DFT results

When a C-on-N substitution in wurtzite aluminium nitride is calculated with HSE06, the distance from the C atom to its nearest neighbour, N (charge +5) is 1.19 Å, the displacement of the C atom from the lattice site (charge +5) is 1.99 Å, the distance from the C atom to its nearest neighbour, N (charge +4) is 1.27 Å, the displacement of the C atom from the lattice site (charge +4) is 1.73 Å, the distance from the C atom to its nearest neighbour, N (charge +3) is 1.39 Å and the displacement of the C atom from the lattice site (charge +3) is 0.86 Å.
When w-AlN:Gd with Gd at 33.3% of cation sites ((0001) film biaxially strained by +2%, one Al32Gd16N48 SQS, P reversal in 48 f.u., lowest path found, path unconstrained) is calculated with HSE06 on r2SCAN+rVV10 geometries (remark: 4f levels left out), the calculated band gap (at the transition state) is 3.34 eV.
When an Zr(0001) substrate with a pseudomorphic Nb coating is calculated with r2SCAN+rVV10 (remark: this method missed its lab check on wetting; the slab's magnetism may be an artefact), the energy per atom to add monolayer 1 from the unstrained bulk metal (negative if it wets) is 0.89 eV, the energy per atom to add monolayer 2 from the unstrained bulk metal is -0.08 eV, the energy per atom to add monolayer 3 from the unstrained bulk metal is 0.33 eV, the change in surface energy from the first monolayer, against the bulk metal is 1.58 J/m², the binding energy per atom of the first monolayer against free atoms (positive if bound) is 5.87 eV and the energy per atom to bury the first monolayer under the substrate's top layer is -0.51 eV.
We ran HSE06 on r2SCAN geometries (VASP) on Te occupying the Si lattice site at a (4,4)-type quadruple Shockley fault lying in the (0001) plane of carborundum (SiC) (P63mc) (polytype 4H, Zhdanov indices listed towards the silicon face, defect charge 0, with respect to its h site in the unfaulted crystal) (remark: not checked against measurements) and found that its site energy (0.9 Å from the fault's middle towards the anion face, in hexagonal stacking) is -0.133 eV, its site energy (1.6 Å from the fault's middle towards the cation face, in cubic stacking) is -0.131 eV and its site energy (4.1 Å from the fault's middle towards the cation face, in cubic stacking) is -0.294 eV.
When the gas-phase oxidative addition CoCp(CO) + NH3 → CoH(NH2)Cp(CO) is calculated with PBE0-D3(BJ)//ωB97X-D3(BJ) (remark: the same calculation in ωB97M-V missed its lab check on activation energies), the activation enthalpy at 298 K (from separated reactants, singlet path) is 104.0 kJ/mol.
We ran ωB97M-V//r2SCAN+rVV10 on the reaction RuCpEt(CO)2 → Ru(C5H5)Et(CO)* + CO (RuCpEt(CO)2 = dicarbonyl(cyclopentadienyl)(ethyl)ruthenium) on Si(100)-2×1:H, with a single H on every dimer atom (1.18 nm² surface unit cell) (remark: not checked against measurements) and found that its reaction energy (from the separated reactants to the adsorbed products) is -0.15 eV, its reaction energy (from the separated reactants to the separated products) is 0.00 eV and its desorption energy of the gaseous product is 0.16 eV.
We ran transition-state theory with Eckart tunneling on PW6B95-D3(BJ)//ωB97X-D3(BJ) on the gas-phase reaction MoF6 + cyclo[NHSiH2NHSiH2] → Mo(NHSiH2NHSiH2F)F5 (second reactant: a molecular model of a silazane ring of two Si; surface modeled: silicon nitride) (remark: not checked against measurements; a structure keeps a stray imaginary mode; overstated, as the saddle lies below the reactants) and found that its log10 of the rate constant in cm³ molecule⁻¹ s⁻¹ (100 °C, high-pressure limit) is -12.6, its log10 of the rate constant in cm³ molecule⁻¹ s⁻¹ (200 °C, high-pressure limit) is -13.2, its log10 of the rate constant in cm³ molecule⁻¹ s⁻¹ (300 °C, high-pressure limit) is -13.5 and its log10 of the rate constant in cm³ molecule⁻¹ s⁻¹ (400 °C, high-pressure limit) is -13.7.
When AlMe3 adsorbed on fluorinated rutile TiO2(110), with 5.2 terminal F and 5.2 bridging F per nm² (not dissociated, surface concentration 0.87E14 cm-2) is calculated with r2SCAN+rVV10 (remark: not checked against measurements; the gap nearly closes, so it's sensitive to the cell and method; depends on the slab's thickness; counts from the monomer, though the vapour can be largely dimers; the surface is metastable, as it has a lower form; at best metastable, as a reacted form is lower in r2SCAN+rVV10), the adsorption energy (negative if bound) is -0.40 eV.
When an O atom (bonded to 2 Ga and 1 Zn; 3.07 Å from the defect) at an O vacancy (charge 0; the missing O was bonded to 1 In and 3 Ga; nearest metals Ga at 1.4 Å, Ga at 1.5 Å, Ga at 2.4 Å, In at 2.4 Å and Ga at 3.2 Å) in amorphous InGaZnO_x (In/Ga/Zn molar ratio 1/3/2) is calculated with LAK on r2SCAN geometries (remark: such values missed their lab check; a learned potential made the glass; the sign means little, as η is near 1), the quadrupole coupling C_Q of ¹⁷O is -3.98 MHz.
When TiCl4 adsorbed on bare monoclinic HfO2(-111) (coverage 0.76 per nm², intact) is calculated with r2SCAN+rVV10, the net Bader charge on the adsorbate is -0.31 e and the vacuum level shift on adsorption is 0.40 eV.
We ran HSE06 on missing O atom near the interface of amorphous Al2O3 with amorphous InGaZn4O7 (mixed Ga/In/Zn coordination (1/3/1), 5.0 Å inside a-InGaZn4O7 from interface 2) (remark: one site in one model; not converged with the cell's size; a lower structure may be missing; this method missed its lab check) and found that its effective correlation energy U (charge +1) is -0.19 eV.
We ran r2SCAN+rVV10 on the reaction SiMe2(NMe2)2 → SiMe2(NMe2)* + NMe2* (dissociative adsorption) on clean TiN(100) (surface cell area 1.16 nm²) (remark: crowded by its periodic images) and found that its zero-point correction to the transition-state energy (relative to the separated reactants) is -0.05 eV.
When an As-on-N substitution in β-trisilicon tetranitride (charge -3, spin 1/2, on the N site with 3 Si at a mean 1.74 Å, about C1 symmetry, nucleus: Si with 3 N at 1.78 to 1.84 Å and 1 As at 2.33 Å, 2.33 Å from the atom with the most spin) is calculated with PBEsol on HSE06 geometries (remark: this charge is never the stable one), the net spin on the atom (in its Voronoi cell) is 0.155 electrons.
When a Zn atom (bonded to 4 O at 1.92 to 2.05 Å) in amorphous oxide of Ga and Zn in the atomic ratio 1:5 (pristine, quenched model 2) is calculated with HSE06 on r2SCAN geometries (remark: such values missed their lab check; a learned potential made the glass), the quadrupole coupling C_Q of ⁶⁷Zn is 22.5 MHz.
When gaseous NbCl2 (name: niobium dichloride) is calculated with PBE0-D3(BJ)//ωB97X-D3(BJ) (remark: not checked against measurements; a ground state's spin is unsure), the adiabatic electron affinity is 1.08 eV and the anion vertical detachment energy is 1.13 eV.
We ran ωB97X-D3(BJ) on gaseous NbEtF4 (name: ethyltetrafluoroniobium) and found that its Hirshfeld charge on the Nb atom is 1.04 e, its Hirshfeld charge on the ethyl ligand is -0.06 e, its least positive Hirshfeld charge on one F atom is -0.26 e and its most positive Hirshfeld charge on one F atom is -0.23 e.